Computed values

Compound	Space group	Case	expt.	Theory	Remark	Result
PrLuO2I2	P4mm	-	-	r²SCAN	4f moments left out	net magnetic moment μ 0.00 μB/atom
CsHfReN4	P63	-	-	r2SCAN+rVV10	-	bulk elastic modulus 38 GPa
CaF2	Pnma	-	CaF2 (CaF2 type, Fm-3m): density 3.18 g/cm³; CaF2 (Fm-3m): cohesive energy 1549 kJ/mol (atomization energy of the solid, per formula unit)	r2SCAN+rVV10	-	D_calc 3.58 g/cm3; E_hull (compound itself excluded from the hull) 24 meV/atom; cohesive energy (E_coh) 5.59 eV per atom
Hf6Hg4C5	P-3m1	-	-	r²SCAN	-	D_calc 12.96 g/cm3; E_hull (compound itself excluded from the hull) 13 meV/atom; cohesive energy (E_coh) 5.98 eV per atom; density of states at the Fermi energy 0.15 per eV per atom
Ti15Ga5Sn4	Cmcm	-	-	r²SCAN	-	shear modulus 74 GPa; tensile modulus 183 GPa
La2MgHfO6	P21/c	-	-	r²SCAN	-	net magnetic moment μ 0.00 μB/atom
zinc metaborate	I-42d	-	-	r²SCAN	-	bulk elastic modulus 179 GPa
ScMg2	P4/nmm	-	-	r²SCAN	-	bulk elastic modulus 45 GPa
K12SiTe3F10	Pmmm	-	-	HSE06	-	cell volume per atom 24.0 A^3/atom
YNiIn2	Cmcm	-	-	r²SCAN	-	shear modulus 45 GPa; tensile modulus 114 GPa
Ti3Cu4Sn4	I-42m	(100) face	-	r²SCAN	-	surface energy 1.13 J/m2
zinc indium selenide	I-4	(101) face	-	r2SCAN+rVV10	may be polar	surface energy 0.58 J/m2
ordered ReSe1.5S0.5	P-1	-	-	r²SCAN	-	D_calc 8.23 g/cm3; E_hull (compound itself excluded from the hull) 23 meV/atom; cohesive energy (E_coh) 4.72 eV per atom
AgCoSbTe3	P21	(010) surface, no spin	-	r2SCAN+rVV10	-	surface energy 0.53 J/m2
ordered NaIn0.4Ga0.6O2	P-1	(132) face	-	r2SCAN+rVV10	-	ionization potential 5.23 eV
Ba4As2Se	Cc	-	-	HSE06	-	theoretical min. direct gap 1.79 eV; theoretical SOC-corrected band gap 1.71 eV
CdBe2S3	Cmc21	-	-	HSE06	-	theoretical band-gap energy 4.21 eV
Co2Al9	P21/c	-	-	r2SCAN, from the Fermi surface	-	average plasma frequency 3.14 eV
RuRh7As4	P-43m	-	-	r²SCAN	-	D_calc 10.09 g/cm3; E_hull (compound itself excluded from the hull) 33 meV/atom; cohesive energy (E_coh) 5.11 eV per atom; density of states at the Fermi energy 0.48 per eV per atom
Ta3SnC2S2	R-3m	-	-	r²SCAN	-	net magnetic moment μ 0.00 μB/atom
SiC	Pm-3n	(110) surface	SiC (4H, P63mc): electron affinity 3.2 eV; SiC (phase not stated): ionisation energy 6.46 eV (p-type; sum of electron affinity and band gap)	band alignment in G0W0 (on r2SCAN's bands)	-	G0W0 ionization potential of the most stable surface 6.69 eV; electron affinity from one-shot GW 3.59 eV
Nb7S12F	R3	-	-	r2SCAN+rVV10	-	enthalpy of formation -1.39 eV per atom
FeWN2	P-6m2	-	-	r²SCAN	-	largest atomic magnetic moment 3.44 Bohr magnetons; magnetisation μ_0M 1.17 T; abs(P(E_F)) 11 %
NbMoInB2	Immm	-	-	r2SCAN+rVV10	-	D_calc 7.80 g/cm3; E_hull (compound itself excluded from the hull) 29 meV/atom; cohesive energy (E_coh) 6.14 eV per atom; density of states at the Fermi energy 0.36 per eV per atom